Calculated properties

diffusion of the interstitial B along the Σ5 (310)[001] symmetric tilt grain boundary in fluorite NiSi2 by DFT (r2SCAN) (remark: not checked against measurements) → energy barrier to migration along [001] 1.90 eV
dinickel silicide in Pnma, no. 62, diffusion of interstitial Ag, b is the shortest and c the longest lattice vector by optB86b-vdW on r2SCAN geometries (remark: not checked against measurements; the whole cell distorts, so it may depend on the cell's size) → activation energy for migration in the [010] direction 1.29 eV, migration energy in the (100) plane 1.56 eV, Em (3D) 1.62 eV, transition-state solution energy of Ag, highest saddle, vs. elemental bulk Ag 5.73 eV
diffusion of the O interstitial or interstitialcy along the Σ3 (112)[1-10] symmetric tilt grain boundary in rock-salt TiN by DFT (r2SCAN) (remark: not checked against measurements) → energy barrier to migration along [1-10] 2.24 eV, energy barrier to migration along [11-1] 4.25 eV, migration barrier along the easiest direction, referenced to bulk 1.18 eV, migration barrier in the easiest direction minus the bulk's, plus the segregation energy -4.42 eV
IrSi in Pnma, Mo migration by the interstitial mechanism, axes b < a < c by DFT (r2SCAN) (remark: not checked against measurements) → activation energy for migration in the [010] direction 1.50 eV, Em (3D) 1.68 eV, transition-state solution energy of Mo, highest saddle, vs. elemental bulk Mo 4.68 eV
diffusion of the Ti self-interstitial along the coincidence interface of C54 TiSi2(001) with N-terminated wurtzite AlN(000-1), surface unit cell ratio 4:9, rotation angle 0.1°, AlN strain 2.5% and 1.9%, axis convention a < b < c by DFT (r2SCAN) (remark: this method missed its lab check; an idealized interface; the defect's lowest form includes an antisite, and might come apart) → energy barrier to migration along [110] 1.62 eV, in-plane diffusion barrier ⊥ [110] 1.62 eV
diffusion of the interstitial H along the Σ5 (310)[001] symmetric tilt grain boundary in θ-CuAl2 by DFT (r2SCAN) (remark: not checked against measurements) → energy barrier to migration along [001] 0.09 eV, energy barrier to migration along [1-30] 0.60 eV, migration barrier along the easiest direction, referenced to bulk -0.01 eV, migration barrier in the easiest direction minus the bulk's, plus the segregation energy 0.01 eV
diffusion of the pair of substitutional Sb and a vacancy on Si sites along the (103)[010] symmetric tilt grain boundary in C11b WSi2 by DFT (r2SCAN) (remark: not checked against measurements) → energy barrier to migration along [010] 1.83 eV, energy barrier to migration along [-301] 2.61 eV, migration barrier along the easiest direction, referenced to bulk 0.77 eV, migration barrier in the easiest direction minus the bulk's, plus the segregation energy -0.43 eV
θ-Al2O3 in C2/m, N migration by the interstitial mechanism, path: the lowest for long-range travel along one line, charge -3 by DFT (r2SCAN) (remark: not checked against measurements) → migration energy ΔEm 1.47 eV
niobium disilicide in P6222, no. 180, diffusion of interstitial Cu by optB86b-vdW on r2SCAN geometries (remark: not checked against measurements) → activation energy for migration in the [100] direction 1.46 eV, Em (3D) 1.74 eV, transition-state solution energy of Cu, highest saddle, vs. elemental bulk Cu 3.59 eV
zirconium(IV) carbide in Fm-3m, no. 225, diffusion of interstitial Cd by RPBE on r2SCAN geometries (remark: not checked against measurements) → Em (3D) 3.05 eV, transition-state solution energy of Cd, highest saddle, vs. elemental bulk Cd 10.79 eV, energy cost of the true interstitial over the most stable form, where it replaces a host atom on its site 1.97 eV, diffusion barrier between interstitial sites, excluding paths that rest on a host atom's site 1.08 eV
Mo2C in Pbcn, Nb migration by the vacancy mechanism, on Mo's site, paired with a vacancy of Mo, axes a < c < b by RPBE on r2SCAN geometries (remark: not checked against measurements; activation energies built on it missed their lab check) → activation energy for migration in the [100] direction 2.57 eV, Em (3D), upper bound 2.78 eV, highest saddle-point energy for solute jumps, relative to the most stable solute–vacancy pair 2.23 eV
ruthenium monosilicide in Pm-3m, no. 221, vacancy-mediated migration of La, replacing silicon, with a silicon-site vacancy as its partner by PBEsol on r2SCAN geometries (remark: not checked against measurements; activation energies built on it missed their lab check) → Em (3D) 1.64 eV, highest saddle-point energy for solute jumps, relative to the most stable solute–vacancy pair 0.94 eV
zirconium disilicide in Cmcm, no. 63, diffusion of interstitial Na, with b the longest axis and c the shortest by optB86b-vdW on r2SCAN geometries (remark: not checked against measurements) → activation energy for migration in the [001] direction 0.99 eV, migration energy in the (010) plane 1.18 eV, Em (3D), upper bound 3.20 eV, transition-state solution energy of Na, highest saddle, vs. elemental bulk Na 5.37 eV
diffusion of the interstitial C along the coincidence interface of Si-terminated NiSi2(111) with Ti-terminated TiN(111), periodic interface cell with 7:12 surface cells, 10.9° between the lattices, TiN strain -2.8% × -2.8% by DFT (r2SCAN) (remark: this method missed its lab check; an idealized interface) → energy barrier to migration along [-101] 0.97 eV, energy barrier to migration along [1-21] 0.97 eV, migration barrier along the easiest direction, referenced to bulk 0.40 eV, migration barrier in the easiest direction minus the bulk's, plus the segregation energy -1.99 eV
molybdenum monocarbide in P-6m2, no. 187, vacancy-mediated migration of Pt, replacing carbon, with a carbon-site vacancy as its partner by RPBE on r2SCAN geometries (remark: not checked against measurements; an upper bound; activation energies built on it missed their lab check) → migration energy in the (001) plane 2.98 eV, Em (3D), upper bound 4.04 eV, highest saddle-point energy for solute jumps, relative to the most stable solute–vacancy pair 1.57 eV
metallic silver in Fm-3m, no. 225, vacancy-mediated migration of Hf, replacing silver, with a silver-site vacancy as its partner by optB86b-vdW on r2SCAN geometries (remark: not checked against measurements) → Em (3D) 0.97 eV, highest saddle-point energy for solute jumps, relative to the most stable solute–vacancy pair 0.97 eV, binding energy of the solute–vacancy pair (positive values mean binding) -0.01 eV
zinc-blende boron nitride, diffusion of interstitial Hf, path: the lowest for long-range travel, charge +2 by DFT (r2SCAN) (remark: not checked against measurements) → migration energy ΔEm 3.88 eV, migration volume (positive if pressure raises the barrier) -0.9 Å3, strain derivative of the migration barrier for biaxial strain in the (001) plane (tensile positive), minimum over orientations -78 meV/%, strain derivative of the migration barrier for biaxial strain in the (001) plane (tensile positive), maximum over orientations 105 meV/%, minimum strain derivative of the migration barrier over orientations, uniaxial stress along [110] (tensile strain positive) -163 meV/%, max. dE_m/dε over orientations (uniaxial stress ∥ [110], tensile ε > 0) 84 meV/%
substitutional Ru–V_Rh pair diffusion along the Σ3 (112)[1-10] symmetric tilt grain boundary in CsCl-type RhAl by DFT (r2SCAN) (remark: not checked against measurements) → energy barrier to migration along [1-10] 3.56 eV, energy barrier to migration along [11-1] 4.29 eV, migration barrier along the easiest direction, referenced to bulk -0.69 eV, migration barrier in the easiest direction minus the bulk's, plus the segregation energy -0.76 eV
dipalladium silicide in P-62m, no. 189, diffusion of interstitial Cd by PBEsol on r2SCAN geometries (remark: not checked against measurements; the whole cell distorts, so it may depend on the cell's size; a lower path may be missing) → migration energy in the (001) plane 4.07 eV, Em (3D), upper bound 4.26 eV, transition-state solution energy of Cd, highest saddle, vs. elemental bulk Cd 4.94 eV
titanium diboride in P6/mmm, no. 191, diffusion of interstitial In by PBEsol on r2SCAN geometries (remark: not checked against measurements) → migration energy in the (001) plane 3.59 eV, Em (3D), upper bound 3.83 eV, energy cost of the true interstitial over the most stable form, where it replaces a host atom on its site 3.33 eV, diffusion barrier between interstitial sites, excluding paths that rest on a host atom's site 0.26 eV
hafnium(III) nitride in Fm-3m, no. 225, vacancy-mediated migration of Bi, replacing nitrogen, with a nitrogen-site vacancy as its partner by PBEsol on r2SCAN geometries (remark: not checked against measurements; activation energies built on it missed their lab check) → Em (3D) 3.22 eV, highest saddle-point energy for solute jumps, relative to the most stable solute–vacancy pair 2.98 eV
vanadium aluminium carbide in P63/mmc, no. 194, vacancy-mediated migration of Hf, replacing aluminum, with an aluminum-site vacancy as its partner by RPBE on r2SCAN geometries (remark: not checked against measurements; activation energies built on it missed their lab check) → migration energy in the (001) plane 0.87 eV, highest saddle-point energy for solute jumps, relative to the most stable solute–vacancy pair 0.87 eV
rhodium monosilicide in Pnma, no. 62, diffusion of interstitial Li, b is the shortest and c the longest lattice vector by DFT (r2SCAN) (remark: not checked against measurements) → activation energy for migration in the [010] direction 1.26 eV, migration energy in the (100) plane 1.33 eV, Em (3D) 2.04 eV, transition-state solution energy of Li, highest saddle, vs. elemental bulk Li 2.21 eV
ScAl in Pm-3m, no. 221, vacancy-mediated migration of Sn, replacing aluminum, with an aluminum-site vacancy as its partner by RPBE on r2SCAN geometries (remark: not checked against measurements; the whole cell distorts, so it may depend on the cell's size; an upper bound; activation energies built on it missed their lab check) → Em (3D) 2.37 eV, highest saddle-point energy for solute jumps, relative to the most stable solute–vacancy pair 2.14 eV